Simulation summary

formula	symmetry	system	functional	nearest-neighbour Sb–Ru distance, charge state +1 [angstrom]	magnitude of the Sb displacement from its lattice site for defect charge +1 [angstrom]	nearest-neighbour Sb–Ru distance, charge state 0 [angstrom]	magnitude of the Sb displacement from its lattice site for defect charge 0 [angstrom]
FeSi-type RuSi	P213	Sb on Si's site	HSE	2.47	0.06	2.51	0.01